With r2SCAN+rVV10, we obtain for Zr2Te3 (C2/m) an absorption of a small sphere in water (400 to 700 nm) of 16 μm²/μm³ and an absorption of a small sphere in water (700 to 1350 nm) of 7.6 μm²/μm³.
With r2SCAN, we obtain for Zr2Rh (I4/mcm) an absorption of a small sphere in water (400 to 700 nm) of 14 μm²/μm³ and an absorption of a small sphere in water (700 to 1350 nm) of 4.5 μm²/μm³.
Calculations on Ta14NbMo (Cmmm) with r2SCAN yield an absorption of a small sphere in water (400 to 700 nm) of 17 μm²/μm³ and an absorption of a small sphere in water (700 to 1350 nm) of 4.2 μm²/μm³.
With r2SCAN, we obtain for V2Ir3Pt (Cmmm) an absorption of a small sphere in water (400 to 700 nm) of 7.0 μm²/μm³ and an absorption of a small sphere in water (700 to 1350 nm) of 2.6 μm²/μm³.
Calculations on Ca2Pd4Bi3 (Cmce) with r2SCAN yield an absorption of a small sphere in water (400 to 700 nm) of 21 μm²/μm³ and an absorption of a small sphere in water (700 to 1350 nm) of 6.1 μm²/μm³.
Calculations on YAsSe (Pnma) with r2SCAN yield an absorption of a small sphere in water (400 to 700 nm) of 13 μm²/μm³ and an absorption of a small sphere in water (700 to 1350 nm) of 3.3 μm²/μm³.
With r2SCAN, we obtain for Sc2InSn2 (P4/mbm) an absorption of a small sphere in water (400 to 700 nm) of 13 μm²/μm³ and an absorption of a small sphere in water (700 to 1350 nm) of 4.5 μm²/μm³.
With r2SCAN, we obtain for Mo2Zn9Ga3 (P-3m1) an absorption of a small sphere in water (400 to 700 nm) of 7.5 μm²/μm³ and an absorption of a small sphere in water (700 to 1350 nm) of 7.9 μm²/μm³.
With r2SCAN, we obtain for NbAs2 (C2/m) an absorption of a small sphere in water (400 to 700 nm) of 6.8 μm²/μm³ and an absorption of a small sphere in water (700 to 1350 nm) of 2.7 μm²/μm³.
With r2SCAN, we obtain for Zr5SnSi2 (I4/mcm) an absorption of a small sphere in water (400 to 700 nm) of 15 μm²/μm³ and an absorption of a small sphere in water (700 to 1350 nm) of 7.0 μm²/μm³.
With r2SCAN, we obtain for BaPdP2 (Cmcm) an absorption of a small sphere in water (400 to 700 nm) of 25 μm²/μm³ and an absorption of a small sphere in water (700 to 1350 nm) of 6.9 μm²/μm³.
With r2SCAN, we obtain for LaN2 (C2/c) an absorption of a small sphere in water (400 to 700 nm) of 26 μm²/μm³ and an absorption of a small sphere in water (700 to 1350 nm) of 11 μm²/μm³.